DFT results

SiH2Br2 adsorbed on Mo/Si-terminated tetragonal MoSi2(110) | detailed balance with unit sticking on optB88-vdW//rev-vdW-DF2 (remark: the same calculation in rev-vdW-DF2 missed its lab check on binding energies; some starts fell apart, so it may be short-lived) | log10 k_des (s⁻¹) at 200 °C: -4.9 | log10 k_des (s⁻¹) at 300 °C: -1.2 | log10 k_des (s⁻¹) at 400 °C: 1.4
m-ZrO2, Sc_Zr, charge +1, spin 1, about C1 symmetry, nucleus: O with 3 Zr at 2.06 to 2.14 Å, 2.73 Å from the atom with the most spin | DD-PBE0 on HSE06 geometries (remark: a lower, rearranged state exists) | ¹⁷O Fermi contact term: -2.16 MHz | ¹⁷O anisotropic HFCC A_aniso (A∥ = A_iso + 2A_aniso): -3.65 MHz | eQV_zz/h at the ¹⁷O nucleus: 0.78 MHz | spin density integrated over the atom's Voronoi cell: 0.040 electrons
[Ga(C5H10NO2S)(H2O)4]²⁺ in aqueous solution, octahedral, singlet, ligand bound by 1 amine N and 1 carboxyl O; ligand, in any protonation state: L-methioninate | B3LYP-D4/C-PCM with 12 explicit outer waters | average Ga–O bond distance for coordinated carboxy groups: 1.972 Å | Ga–N(ligand amine) distance (mean): 2.059 Å | mean Ga–O(water) bond distance: 2.013 Å | hydrogen-bond number NHB (donor: solute, acceptor: outer waters): 8 | nHB accepted from outer-shell waters: 4
clean Si0.5Ge0.5(001)-(2×1) surface, band of the Si-B stretch of BH2 bonded to Si (one mode per cell) at the reacting site after the step BH3(g) → BH2* + H* (at the two atoms of one dimer (bare Si and bare Si)), in-plane cell area of 2.5 nm² | r2SCAN+rVV10 (remark: the product may have lower forms) | wave number (harmonic): 693 cm-1 | harmonic wavenumber after deuteration (H → D): 637 cm-1
alpha-quartz GeO2 (space group P3121), interstitial Ti, in the lowest form on its migration path | PBEsol (remark: a rival form or path lies close; not checked against measurements) | lowest principal elastic dipole moment at charge +4 and EF = Ev (positive sign: defect expands the lattice): -7.9 eV | median eigenvalue of Pij for q = +4 and EF = Ev (positive = lattice expansion): -4.3 eV | maximum principal elastic dipole, charge +4, EF − E_VBM = 0 (positive for expansion): 1.5 eV
gaseous Co(MeCp)(chd), name: (1,3-cyclohexadiene)(methylcyclopentadienyl)cobalt | ωB97X-D3(BJ) | ZPE: 6.532 eV
bare InP(110), surface In atom (bonded to 3 P, and to C of the adsorbate; level with the adsorbate-free surface's top heavy atom) beside the adsorbed product of the step ZnEt2 → ZnEt* + Et*, coverage 0.68 per nm² | PBEsol ΔSCF on r2SCAN+rVV10 geometries (remark: its lab check passed, but had no case like this; the product may have lower forms) | binding energy offset of the indium 3d5/2 photoemission peak from the substrate's own peak: -0.29 eV
bulk AlSb (F-43m) in which C substitutes for 6.25% of the Sb (N_C = 1.1×10²¹ cm⁻³), ordered neutral dopants, lattice constants fixed at pristine r2SCAN+rVV10 values | r2SCAN (remark: the same calculation in HSE06 missed its lab check) | change in m_opt with SOC relative to without SOC (undoped host, RBA, matched hole density): 28 %
decomposition of surface-bound CCHCH2CHCCHCHC to surface-bound CCHCHCHCCHCHC and hydrogen adatom on Pt(111) | optB88-vdW//rev-vdW-DF2 (remark: the same calculation in rev-vdW-DF2 missed its lab check) | transition-state energy relative to the adsorbed reactant: 1.11 eV
amorphous form of Ga2O3, Ga atom (bonded to 4 O; 3.35 Å from the defect) at an O vacancy holding one H (charge -1; as H on metal; the missing O was bonded to 3 Ga; nearest metals Ga at 1.6 Å, Ga at 1.9 Å, Ga at 2.1 Å, Ga at 3.2 Å and Ga at 3.4 Å) | HSE06 on r2SCAN geometries (remark: such values missed their lab check; a learned potential made the glass; metals trap two of the electrons) | ⁷¹Ga quadrupolar coupling constant C_Q: 12.4 MHz
amorphous phase of In-Ga-Zn-O with 5:1:3 cation stoichiometry, O atom (neighbours Ga at 1.82 Å (which has 4 O), In at 2.07 Å (5 O), In at 2.19 Å (6 O)), undefected host, quenched structure no. 5, broadening width 1 eV, energies corrected to reproduce the experimental peak in ZnO | r2SCAN with half a core hole (remark: such values missed their lab check; a learned potential made the glass) | onset energy of the oxygen K-edge NEXAFS spectrum at the 0.25 Mb level: 531.82 eV | centroid energy of the O K-edge absorption spectrum between 528 and 548 eV: 539.04 eV | O K-edge NEXAFS peak position (1st of 4): 534.2 eV | absorption peak position E_peak at the O K edge (peak 2 of 4): 537.3 eV | O K-edge XAS peak energy E_peak (3rd of 4): 539.5 eV | oxygen K-edge absorption peak energy (4th of 4 peaks): 543.2 eV
reaction in water in which HF and H3O⁺ jointly split the Hf–N bond of a Hf(OH)3-NHHf(OH)3 cluster mimicking an oxidized hafnium nitride surface, 3 additional explicit water molecules, 1 M preassociated etchant, incoming ligand binds to the metal first | LC-ωPBE-D3(BJ)/SMD//B3LYP-D4 (remark: this method missed its lab check; includes the metal's uptake of water; the metal may hold too few waters; forms with a further bridge, which can be much lower, were left out) | Gibbs free energy of association of the separated reactants into the reactant complex at 25 °C: -232.6 kJ/mol | Gibbs energy of activation Δ‡G for TS1 measured from the isolated reactants (formation of the Hf-F bond, 25 °C): -195.9 kJ/mol | relative Gibbs energy of TS2 (Hf-N cleavage and H transfer, 25 °C, separated reactants = 0): -206.4 kJ/mol | G(product complex) − G(separated reactants) at 25 °C: -344.4 kJ/mol